{"compound": "elementary step Co(CO)4* → Co(CO)3* + CO* over the Al/Co termination of CoAl(110) after deposition of 14.3 Al atoms per nm²", "system": "periodic surface cell of 0.91 square nanometres", "method": "harmonic transition-state theory on optB88-vdW//rev-vdW-DF2", "remark": "the same calculation in rev-vdW-DF2 missed its lab check on clean surfaces' barriers; the surface itself rearranges; no saddle was found on the path; may be too fast, as any rise to the separated fragments isn't counted", "base-10 logarithm of the forward reaction rate constant in s⁻¹ at 200 °C": 9.3, "base-10 logarithm of the forward reaction rate constant in s⁻¹ at 300 °C": 9.7, "base-10 logarithm of the forward reaction rate constant in s⁻¹ at 400 °C": 10.0, "base-10 logarithm of the reactive sticking coefficient at 300 °C": 0.0}